First-principles data

thermal ALD recipe for PtSi (pulse order: Pt(PF3)4, SiH4, H2) on PtSi(011) with Si surface termination (b < a < c cell), doses: 10 Pa for 2 s then 100 Pa for 10 s then 100 Pa for 10 s, with 5 s purges
functional: a mean-field microkinetic model on rev-vdW-DF2 (worse than guessing on published processes)
remark: this model missed its lab check; growth from the precursor alone may be false; its growth probably isn't truly self-limited; saturation is unsure, as dense layers rebuild the surface; no growth of PtSi; that may be false, as this functional puts deposition too far uphill
net growth per cycle (GPC) of Pt at 200 °C: 0.14 atoms/nm²
net growth per cycle (GPC) of Si at 200 °C: 0.14 atoms/nm²

CH3N(CH3)CHCHN(CH3)CH3* → CH3N(CH2)CHCHN(CH3)CH3* + H* step on the Ni-terminated δ-Ni2Si(100) slab (axes b < a < c)
functional: harmonic transition-state theory on RPBE//rev-vdW-DF2
log10 of the forward rate constant in s⁻¹ at 200 °C: 6.6
log10 of the forward rate constant in s⁻¹ at 300 °C: 7.8
log10 of the forward rate constant in s⁻¹ at 400 °C: 8.7
log10 of the reverse reaction rate per site in s⁻¹ at unit coverages and 300 °C: 7.4
log10 γ at 300 °C, γ = reaction probability per gas-surface collision: -5.5

one N atom on free-standing graphene with a single C vacancy
functional: r²SCAN+rVV10
remark: r2SCAN+rVV10 missed the one such barrier measured; the atom falls into the opening, which then holds it; a hop in from further out wasn't calculated; leaving the opening costs more
penetration barrier through the sheet from the landing site: 0.00 eV

electron-attachment-induced N2 loss from gas-phase Ir(CO)(N2) giving Ir(CO)⁻
functional: PBE0-D3(BJ)//ωB97X-D3(BJ)
remark: not checked against measurements; includes a large, rough spin-orbit shift
thermochemical threshold E_th(0 K): 0.03 eV